Simulation summary

orthorhombic YAlO3 was studied in r2SCAN, where its calculated least direct gap equals 6.26 eV.
Experiment gives AuF3 (P6122) a formation enthalpy of -363.6 kJ/mol (single crystal, 298 K). AuF3 (space group P212121) was studied in r2SCAN+rVV10, where its formation energy equals -1.15 eV/atom.
Within a fit to the RPA's screening (on r2SCAN's bands), chalcopyrite LiInTe2 is found to have an inverse range of the screening of 1.09 Å⁻¹.
B20 RhSn was studied in r2SCAN, where its root-mean-square Fermi velocity equals 3.20 10⁵ m/s.
Within derived from G0W0 from r2SCAN, cristobalite-like GeSe2 (space group I-42d) is found to have a calculated mismatch between the G0W0 gap and 1.7 eV of 1.08 eV.
Measurements on CaRe2O8 (phase not stated) find a density of 4.94 g/cm³. CaRe2O8 (space group P4/nnc) was studied in r2SCAN, where its density equals 4.54 g/cm³, its energy above competing phases equals -167 meV/atom and its cohesive energy equals 5.81 eV/atom.
Within r2SCAN, Ni3HgInS2 (space group R-3m) is found to have a formation energy of -0.39 eV/atom.
CeReN3 (space group Pm-3m) was studied in r2SCAN (remark: the magnetic order is undecided), where its magnetic moment equals 0.00 μB/atom.
Within r2SCAN+rVV10, Li2HgCl4 (space group I-42m) is found to have a volume of 23.7 Å³/atom.
Within r2SCAN with spin-orbit coupling, Cu3GaTe2I2 (space group P-4m2) is found to have a share of the conduction edge's spins on one axis in r2SCAN of 50 %, a spin splitting at the conduction edge in r2SCAN of 2 meV, a spin splitting at the valence edge in r2SCAN of 1 meV, a split-off energy of the valence edge in r2SCAN of 0.418 eV and a linear coefficient of the conduction edge's spin splitting in r2SCAN of 0.30 eV Å.
SrBeSi (space group P-6m2) was studied in r2SCAN+rVV10, where its volume equals 21.4 Å³/atom.
Within r2SCAN+rVV10, LaScGe (space group I4/mmm) is found to have a formation energy of -0.84 eV/atom.